compound & symmetry & method & remark & E$_{mix}$ (ref. SiO$_{2}$ and SnO$_{2}$, both P6222) [meV atom⁻¹] \\
\hline
SnSi$_{2}$O$_{6}$ & C222 & MACE-MPA-0 (machine-learned potential) & doubtful: the cell and its end members may not have kept one structure & 6.709 \\